DFT results

Q: What does r²SCAN give for TaMoC (Pca21)?
A: The net magnetic moment is 0.0 μB/atom.

Q: What does r²SCAN give for trigonal Li8Ta8OS15 (P3m1)?
A: The net magnetic moment is 0.0 μB/atom.

Q: What does HSEsol give for hexagonal aluminium selenide (P61)?
A: The net magnetic moment is 0.0 μB/atom.

Q: What does GGA-PBE give for tetragonal RbAuI2 (I-42d)?
A: The net magnetic moment is 0.0 μB/atom.